Calculations on ordered GaP0.75As0.25 (Amm2) with PBEsol (remark: doubtful) yield a static dielectric constant ε_0 of 13.
With LDA, we obtain for Mg2Bi (P-6m2) a lowest ω_opt(Γ) (< 0 if imaginary) of -45.70 1/cm.
With PBEsol, we obtain for RuCoIr (P3m1) (remark: not the ground state) a net spin moment of 0.4 Bohr magnetons per atom.
Calculations on TaSnS3Se (P3m1) with optB88-vdW yield a near-Fermi-level density of states (DOS, window half-width ≈ 0.2 eV) of 0.359 states/eV per atom.
Calculations on In2Ga2AlSb5 (Imm2) with PBEsol+D3(BJ) (remark: doubtful: it includes the strain energy of another functional's geometry) yield a ΔH_f of 0.0 eV per atom.
Calculations on Ga3PAs2 (Cc) ((010)-plane biaxial strain: +1.5%) with GFN1-xTB (tight binding) yield an atomic volume of 24 Å3/atom.
Calculations on ordered CdS0.5Se0.25Te0.25 (P3m1) (ordered, space group P3m1, 40% unlike pairs) with PBEsol yield an atomic volume of 28 Å3/atom.
Calculations on LaMn4Bi12 (Im-3) with PBE yield an atomic volume of 29 Å3/atom.
Calculations on ordered In0.5Al0.5P0.5Sb0.5 (P3m1) with PET-MAD-S 1.6 (machine-learned potential) yield a G_H of 27.89 GPa, a VRH-averaged elastic modulus E of 71.94 GPa, a C11 of 97.54 GPa, a C12 of 41.69 GPa, a C13 of 28.66 GPa and a C33 of 120.6 GPa.
Calculations on cubic perovskite PbTiO3 with GW (G₀W₀@LDA) yield a calculated minimum direct energy gap of 2.812 eV.
With PBE, we obtain for TlCl (Fm-3m) a Poisson's ratio ν_H in the Hill approximation of 0.329, a polycrystalline longitudinal sound velocity of 2.199 km/s, a S-wave velocity of the polycrystalline material of 1.109 km/s and a θ_D^el of 113.5 K. Experiment gives TlCl (CsCl type, Pm-3m) a Poisson's ratio of 0.33 (300 K, Hill average from single-crystal constants, ultrasonic pulse), a longitudinal speed of sound of 2.276 km/s (300 K, Hill average from single-crystal constants, ultrasonic pulse) and a transverse speed of sound of 1.147 km/s (300 K, Hill average from single-crystal constants, ultrasonic pulse). Experiment gives TlCl (Pm-3m) a Debye temperature of 125 K (from elastic constants).
With PBE, we obtain for ordered W0.5Mo0.5GeSi (Cm) ((010)-plane biaxial strain: -3%) an a-axis lattice constant of 8.454 angstrom, a b-axis length of 3.340 angstrom, a lattice parameter c of 12.36 angstrom, a calculated density of 9.585 g/cm³, an avg. NN distance r_NN of 2.583 angstrom and a shortest Mo nearest-neighbour distance of 2.577 angstrom.
With PBE+U, we obtain for Sr3Cr2Ge4O14 (P1) a net spin moment of 0.3 Bohr magnetons per atom.
Calculations on Bi2Se (P-3m1) with PBE+D3 (remark: doubtful) yield a near-Fermi-level density of states (DOS, window half-width ≈ 0.4 eV) of 0.496 states/eV per atom.
Calculations on BaSi2 (P6/mmm) with PBE yield a lowest ω_opt(Γ) (< 0 if imaginary) of -36.26 1/cm.
Calculations on Rh5B4 (P6_3/mmc) (uniaxial strain ε = -2% along [11-20]) with PBEsol (remark: doubtful) yield a near-Fermi-level density of states (DOS, window half-width ≈ 0.4 eV) of 0.322 states/eV per atom.